Calculations on K2MnHgCl6 (space group P-1) with DFT-PBEsol (remark: not the ground state) yield a net magnetization of 0.5 μ_B/atom.
With HISS, we obtain for ordered K0.5Li0.5CuCl2(010) (space group I222) (11.0 Å film) a theoretical smallest valence-to-conduction band gap at the same k-point of 4.801 eV.
With DFT (r2SCAN), we obtain for iron digermanide(100) (space group I4/mcm) (5.8 Å film) a highest spin moment of any atom of 2.426 μB.
Calculations on Cs2SnBr4I2(100) (space group I4/mmm) (11.9 Å film) with DFT (r2SCAN) yield a CBM depth below vacuum of 5.1 eV.
With LAK, we obtain for a neutral Sb vacancy (VSb) (site 2 of 2) in Al6PAs3Sb2 (space group Pm) (24-atom cell, from the pure elements) (remark: doubtful: it includes the strain energy of another functional's geometry) an E_form of 3.5 eV.
With DFT (LDA), we obtain for PbGeI4 (space group C2/m) a theoretical bandgap energy of 1.9 eV.
Calculations on a neutral Al vacancy (VAl) in a sheet of AlSCl (36-atom cell) with DFT (LDA) (remark: doubtful) yield a valence band maximum below the vacuum level of 7.7 eV.
With DFT-PBEsol, we obtain for Cu substituting for Co (12-fold site) in Co21B6Sn2 (space group Fm-3m) (1 in 21) a D(E) averaged from about 0.4 eV below to about 0.4 eV above EF of 1.086 states/eV per atom, a spin polarisation near the Fermi level of -40.17 %, a total spin magnetic moment of the cell of 17.76 μB and a highest spin moment of any atom of 1.209 μB.
Calculations on Sc3Ir2Ga4 (space group C2/m) with PET-MAD-S 1.6 (machine-learned potential) yield a modulus of rigidity (Hill average) of 52.71 GPa, a Hill Young's modulus EH of 137.6 GPa, a VRH Poisson's ratio of 0.306, a speed of sound (longitudinal, polycrystalline) of 4.661 km/s, a transverse acoustic velocity vT in polycrystalline form of 2.466 km/s and a θD from the mean sound velocity of 319.2 K.
With PBEsol+DMFT, we obtain for Zn substituting for Al in CoNi3Al4 (space group Cmmm) (12.5% Zn) a max. long-lived d moment (PM state) of 0.286 μB and a largest instantaneous d-shell magnetic moment of 1.339 μB.
Calculations on Y2NiGe6 (space group Amm2) with DFT-PBEsol yield a D(E) averaged from about 0.2 eV below to about 0.2 eV above EF of 0.259 states/eV per atom.
Calculations on Ta incorporated on the Zr sublattice (TaZr) in ZrAgIn2 (space group P4/mmm) (1 in 8) with DFT-PBEsol yield a D(E) averaged from about 0.4 eV below to about 0.4 eV above EF of 0.379 states/eV per atom.
With DFT-PBEsol, we obtain for Mn incorporated on the Ir sublattice (MnIr) in Cu3Au-type TaIr3 (1 in 24) a D(E) averaged from about 0.4 eV below to about 0.4 eV above EF of 0.438 states/eV per atom, a spin polarisation near the Fermi level of -4.59 % and a highest spin moment of any atom of 1.788 μB.
Calculations on Ba3RuFe2O9 (space group P-3m1) with r²SCAN+rVV10 yield a cell volume per atom of 13 A^3/atom.
With rVV10, we obtain for a neutral Sn interstitial in Sn2HfSiO6 (space group R3) (40-atom cell, from the pure elements) an E_form of 1.9 eV.
Calculations on Ge incorporated on the Ga sublattice (GeGa) (site 3 of 4) in ordered GaP0.5As0.5 (space group P1) (under +2% of biaxial strain in the (010) plane ({110} on the underlying cubic axes), 1 in 16) with DFT-PBEsol (remark: doubtful) yield a substitution energy E_sub of 1.4 eV.